Calculated properties

H_i near the SiO2/Si0.75Ge0.25(110) interface, Si0.75Ge0.25 strained to Si, d = 0.3 Å from interface 1 into Si0.75Ge0.25, q = +1: 2 Si neighbours, q = -1: 1 Si neighbours by HSE06 (remark: one site in one model) => integrated spin density in charge state +1 0.00 μ_B, shortest bond length of the H atom, to Si, charge state +1 1.619 Å, IAO atomic charge of H for the defect in charge state +1 -0.17 e
monoclinic gallium sesquioxide, vacancy–Zr complex (v_Ga–Zr_Ga), on Ga bonded to 4 O at 1.84 Å on average and Ga bonded to 4 O at 1.84 Å on average, magnetization 2 μB per cell at charge +2 and 1 μB per cell at charge +1 by HISS (remark: the same atoms are lower as another defect; one charge is never the lowest (negative U); the pair isn't bound at some charges; such values missed their lab check) => lattice relaxation energy in charge state +2, starting from the relaxed structure of charge state +1 1.73 eV, lattice relaxation energy in charge state +1, starting from the relaxed structure of charge state +2 2.73 eV
W(NtBu)2(NMe2)2 adsorbed on fluorinated rutile SnO2(110), with 4.7 terminal F and 4.7 bridging F per nm², molecular adsorption, coverage 0.58 nm⁻² by RPBE-D3//r²SCAN+rVV10 (remark: not checked against measurements; its spin isn't that in which it was relaxed; the gap nearly closes, so it's sensitive to the cell and method; depends on the slab's thickness) => adsorption energy E_ads (negative = exothermic) -2.17 eV
gaseous HfF4(OMe2), name: (dimethyl ether)tetrafluorohafnium by binary-encounter-Bethe (BEB) theory on G0W0 levels//ωB97X-D3(BJ) (remark: not checked against measurements) => Maxwellian-averaged ionization rate coefficient at an electron temperature of 2 eV 7.2e-17 m³/s, Maxwellian-averaged ionization rate coefficient at an electron temperature of 3 eV 1e-15 m³/s, Maxwellian-averaged ionization rate coefficient at an electron temperature of 5 eV 1e-14 m³/s, Maxwellian-averaged ionization rate coefficient at an electron temperature of 10 eV 7.5e-14 m³/s
decomposition of surface-bound N2O to surface-bound NO and N on Mo(110) with 4.5 coadsorbed N(CH3)2 per nm², surface cell area 1.12 nm² by rev-vdW-DF2 (remark: this method missed its lab check on clean surfaces' barriers; an adsorbed state may be short-lived; it may split as it lands; the layer rearranges into a higher form than its reference, and a lower one may exist; no saddle, as the path falls straight to the products) => forward barrier on the proposed reaction coordinate, measured from the adsorbed reactant 0.24 eV
gallium monophosphide in F-43m, Li in an interstitial site at the coherent twin boundary with (111) twin plane, rotational twin, q = +1, referenced to its lowest-energy bulk site on the polar fault's low-energy side by r²SCAN (VASP) (remark: not checked against measurements; a relaxation didn't converge; uncertain by about 0.005 eV from the potential step across the fault) => site energy at 0.0 Å from the fault center with 3 P and 3 Ga neighbors 0.035 eV, relative energy of the site coordinated by 3 P and 3 Ga atoms, 0.1 Å from the fault centre towards the cation-terminated face 0.007 eV, relative energy of the site coordinated by 4 Ga and 6 P atoms, 2.8 Å from the fault centre towards the cation-terminated face 0.221 eV, E_site (2.8 Å from the fault midplane toward the anion face, neighbors: 4 P) -0.012 eV, relative energy of the site coordinated by 4 Ga and 6 P atoms, 3.5 Å from the fault centre towards the anion-terminated face 0.223 eV, relative energy of the site coordinated by 4 P, 3.6 Å from the fault centre towards the cation-terminated face -0.006 eV
a-In–Ga–Zn–O with cation ratio In:Ga:Zn = 1:3:2, Ga atom (bonded to 5 O; to 4 O without the defect; 3.35 Å from the defect) at an O vacancy holding two H (charge 0; as two H on metals; the missing O was bonded to 1 Ga and 3 Zn; nearest metals Zn at 1.7 Å, Zn at 2.0 Å, Ga at 2.3 Å, Zn at 2.9 Å and Ga at 3.2 Å) by HSE06 on r²SCAN geometries (remark: such values missed their lab check; a learned potential made the glass) => gallium-71 quadrupolar coupling C_Q 21.9 MHz
Ga on Hf's site near the interface of amorphous HfO2 on amorphous InGaZnO4, 0.6 Å into the amorphous HfO2 from interface 2, at a site bonded to 8 O by HSE06 (remark: one site in one model; involves a charge at which the stack's own anions bond to each other; this method missed its lab check; includes rebonding) => ΔQ = (Σ mi ΔR_i²)^½ between charge states +1 and -1 16.2 amu^½ Å
F* on Al-terminated RuAl(100) pre-covered with 14.9 F nm⁻², surface cell area 1.07 nm² by r²SCAN+rVV10//rev-vdW-DF2 (remark: the same calculation in rev-vdW-DF2 missed its lab check on clean surfaces; the surface itself rearranges; the layer rearranges into a higher form than its reference, and a lower one may exist) => E_ads (negative if bound) -4.74 eV, adsorption energy difference from the bare surface (positive if weaker) 0.98 eV
a shorted capacitor of tetragonal (P4mm) PbZr0.5Ti0.5O3 (001) between TiN(001) electrodes, 17 cation planes thick, ending in (Zr,Ti)O2, ordered alloy, rock-salt TiN strained to fit the film, abrupt single-domain model, planes counted from the interface that the polarization points away from by r²SCAN+rVV10 (remark: not checked against measurements; the electrode is strained by up to 5.5%) => average Bader charge of the cations in cation plane 13 2.45 e, average Bader charge of the cations in cation plane 14 1.39 e, average Bader charge of the cations in cation plane 15 2.43 e, average Bader charge of the cations in cation plane 16 1.38 e, average Bader charge of the cations in cation plane 17 2.18 e
solid Re(C6H5O)(CO)3 (C6H5O has SMILES [O-]C=C1C=CC=C1), molecular solid crystallizing in P21/c, primitive cell containing 4 formula units by rev-vdW-DF2 => ρ 2.663 g cm⁻³, unit-cell length along the unique axis 11.527 Å, lowest Γ-point optical phonon wavenumber 26 cm^-1
α-quartz silicon(IV) oxide, Cu–Ga complex (Cu_i–Ga_Si), charge -1, spin 1/2, about C1 symmetry, nucleus: O with 2 Si at 1.62 Å, 3.0 Å from the atom with the most spin by PBEsol on HSE06 geometries (remark: this charge is never the stable one) => ¹⁷O isotropic hyperfine coupling constant -19.7 MHz, ¹⁷O anisotropic hfi parameter (A∥ − a)/2 -1.81 MHz, quadrupolar coupling constant χ of oxygen-17 -5.32 MHz, Voronoi spin population of the atom 0.023 electrons
CuAu-I ordered In0.5Ga0.5As in P-4m2, Au replacing Ga, total spin moment of 0 μB in the 0 charge state and 1 μB in the -1 charge state by HISS (remark: the spin is unsure; from an extrapolated curve; such barriers missed their lab check, and real ones can be far lower) => classical h⁺ capture barrier (CCD curve crossing, q_initial = -1) 0.23 eV
θ-aluminum(III) oxide in C2/m, Si–N complex (Si_Al–N_O), charge +1, spin 1/2, on the Al site with 4 O at a mean 1.77 Å and the O site with 3 Al at a mean 1.79 Å, about C1 symmetry, nucleus: O with 1 Si at 1.64 Å and 2 Al at 1.97 to 1.98 Å, 2.69 Å from the atom with the most spin by HSE06 => ¹⁷O isotropic hyperfine coupling constant -3.06 MHz, ¹⁷O anisotropic hfi parameter (A∥ − a)/2 -3.97 MHz, Voronoi spin population of the atom 0.020 electrons, s contribution to the site's PAW-sphere spin magnetisation 0.001 electrons, atomic p spin population ρp (PAW sphere) 0.017 electrons
AlN(10-10) passivated with one NH2 group on every outermost Al and one H atom on every outermost N, band of the bend of NH bonded to Al and Hf (mixed with the rock of NH2 bonded to Al; the lower in wavenumber of 2 such; one mode per cell) at the reacting site after the step N-H* + Hf(NMe2)4 → N-Hf(NMe2)3* + HNMe2, cell area 0.9 nm² by r²SCAN+rVV10 (remark: not checked against measurements; noisy force constants; the product may have lower forms) => IR intensity per cell from the dynamic dipole normal to the surface 5.2 km/mol
In-Zn-O in the amorphous phase (In:Zn at. ratio 2:1), O atom (bonded to 4 In; 2.35 Å from the defect) at an O vacancy (charge 0; the missing O was bonded to 4 In; nearest metals In at 2.0 Å, In at 2.0 Å, In at 2.5 Å, In at 2.6 Å and In at 3.3 Å) by r2SCAN (remark: such values missed their lab check; a learned potential made the glass; it may ionize in a larger cell; includes a lasting rearrangement of the glass) => ¹⁷O NMR quadrupolar coupling parameter C_Q 2.36 MHz, EFG asymmetry parameter η 0.64